Calculated properties

1. Cu2ZnSiS4 (space group Pmn21), Ta substituting for Zn, 1 in 4: AM05 total magnetization of the cell 0.997 Bohr magnetons, largest atomic spin magnetic moment 0.574 Bohr magnetons
2. MgZnO2 (space group P4/nmm, #129), copper atom occupying a zinc lattice site, 1 in 8: DFT (r2SCAN) total magnetization of the cell 1 Bohr magnetons, largest atomic spin magnetic moment 0.668 Bohr magnetons
3. Ca3CuRhO6 (space group C2/c), neutral Rh-on-Ca antisite (site 2 of 2), 44-atom cell: DFT (PBEsol) (remark: doubtful: the moment doesn't fit the electron count, so bands are partly filled on this k-mesh) total magnetization of the cell 2.786 Bohr magnetons, largest atomic spin magnetic moment 0.680 Bohr magnetons
4. In4Ga2AsSb5 (space group P3m1, #156), mercury atom occupying an indium lattice site (site 2 of 4), 1 in 12: DFT (PBEsol) (remark: doubtful) total magnetization of the cell 0.314 Bohr magnetons, largest atomic spin magnetic moment 0.030 Bohr magnetons
5. c-boron nitride, palladium atom occupying a boron lattice site, 1 in 27: DFT (r2SCAN) total magnetization of the cell 3 Bohr magnetons
6. stannite Cu2CdSiTe4, rhodium atom occupying a copper lattice site, 1 in 8: DFT (r2SCAN) (remark: doubtful: the moment doesn't fit the electron count, so bands are partly filled on this k-mesh) total magnetization of the cell 1.333 Bohr magnetons, largest atomic spin magnetic moment 0.691 Bohr magnetons
7. AgNCO (space group R-3, #148), cadmium atom occupying a silver lattice site, 8.33% Cd: DFT (PBEsol) (remark: doubtful: the cell isn't fully relaxed) total magnetization of the cell 1 Bohr magnetons, largest atomic spin magnetic moment 0.170 Bohr magnetons
8. CsPdO6I (space group P312, #149), neutral native cesium interstitial, 27-atom cell: TASK total magnetization of the cell 1.001 Bohr magnetons, largest atomic spin magnetic moment 0.276 Bohr magnetons
9. Zr2N2O (space group Immm), V substituting for Zr, under +3% of biaxial strain in the (100) plane (on the ordered crystal's own axes), 25% V: DFT (r2SCAN) total magnetization of the cell 1 Bohr magnetons, largest atomic spin magnetic moment 0.762 Bohr magnetons
10. CrTi2ZrN4 (space group I4/mmm), neutral Zr vacancy, 32-atom cell: hybrid DFT (HSE06) (remark: doubtful) total magnetization of the cell 10.37 Bohr magnetons
11. TaMnB4 (space group P6/mmm, #191), neutral antisite boron on the manganese sublattice, 48-atom cell: HSEsol (remark: doubtful) total magnetization of the cell 1.47 Bohr magnetons
12. uranium(VI) oxide (space group P212121, #19), tantalum atom occupying a uranium lattice site, 1 in 8: PBEsol+SOC total magnetization of the cell 0.981 Bohr magnetons, largest atomic spin magnetic moment 0.477 Bohr magnetons, maximum on-site orbital magnetic moment (absolute value) 0.011 Bohr magnetons